DFT results

Within LDA, antifluorite potassium telluride ([001], [110] shear strain component = +6.75%) is found to have a CBM effective mass of 0.28 mₑ.
Within PBEsol, tetragonal Ba2FeNbO6 (barium iron niobate) [P4/mmm, No. 123] (-1% (001) biaxial strain) is found to have a (001) out-of-plane strain of 1.061 %.
vacancy-ordered double perovskite cesium tellurium chloride [Fm-3m, No. 225] (-1% axial strain in the [110] direction) was studied in GLLB-SC (remark: doubtful), where its CBM effective mass equals 0.74 mₑ.
4H-silver [P6_3/mmc, No. 194] (P63/mmc before relaxation) was studied in EAM (force field), where its compression modulus equals 104 GPa. Experimentally, Ag (fcc, Fm-3m) has a bulk modulus of 104 GPa (293 K, adiabatic).